Simulation summary

formula; space group; theory; remark; net spin moment [μ_B/atom]
Zr3AlO; Pm-3m, cubic; r2SCAN meta-GGA; the magnetic order is undecided; 0.15
A-type Y2O3; P-3m1, trigonal; r2SCAN meta-GGA; -; 0.00
YScO3; R3c, rhombohedral; r2SCAN meta-GGA; -; 0.00
CoNi2Be3; P4/mmm, tetragonal; r2SCAN meta-GGA; -; 0.00
Ca4PbTi3O12; P-1, triclinic; r2SCAN meta-GGA; -; 0.00
Ti6SnN3; Cmcm, orthorhombic; r2SCAN meta-GGA; -; 0.00
perovskite SrTaO2N; I4/mcm, tetragonal; r2SCAN meta-GGA; -; 0.00
TlSe; Fm-3m, cubic; r2SCAN+rVV10; -; 0.00
BiGaHf2O8; P2; r2SCAN meta-GGA; -; 0.00
Ba4As2Br; I-42d; r2SCAN+rVV10; -; 0.13
SrPbCdO4; Pmc21, orthorhombic; r2SCAN meta-GGA; -; 0.00
Ba2BN2F; Pnma, orthorhombic; r2SCAN meta-GGA; -; 0.00
CaBi; C2/m, monoclinic; r2SCAN meta-GGA; -; 0.00
La2Ru2Si2O; P-4m2, tetragonal; DFT (PBEsol); the magnetic order is undecided; 0.08
PbHg3CdZn4Sn3O16; P2; r2SCAN meta-GGA; -; 0.00
Hf9ZnSn2; P4/mmm, tetragonal; r2SCAN meta-GGA; -; 0.00
Zn20O19; Pm, monoclinic; r2SCAN meta-GGA; -; 0.00
Hg7CdGa16O32; P-43m; r2SCAN meta-GGA; -; 0.00
DyCu2Si2; I4/mmm; r2SCAN meta-GGA; 4f moments left out; 0.00
La2Zr2Cu2O; I4/mmm; r2SCAN meta-GGA; -; 0.00
CdTh6Te5; P4/mmm, tetragonal; r2SCAN+rVV10; -; 0.00
Er4Ir7Ga6; Im-3m, cubic; r2SCAN meta-GGA; 4f moments left out; 0.00
Ca4Au2O9; P-3c1; r2SCAN meta-GGA; -; 0.00
FeSb2; Pnnm; r2SCAN meta-GGA; -; 0.14
Ta3V2Cr4; Imma; DFT (PBEsol); -; 0.00
W3Mn2Al; P-3m1, trigonal; r2SCAN meta-GGA; -; 0.81
TlGa3O6; Pna21, orthorhombic; r2SCAN+rVV10; -; 0.00
Ti2WIn; P4/mmm, tetragonal; r2SCAN meta-GGA; -; 0.00
Nb2Ru2Ir; I4/mmm; r2SCAN meta-GGA; -; 0.00
PrNi4Ga; Cmmm, orthorhombic; r2SCAN meta-GGA; 4f moments left out; 0.00
rhombohedral In2O3; -; r2SCAN meta-GGA; -; 0.00
Nb2CoB2; P4/mbm; r2SCAN meta-GGA; -; 0.41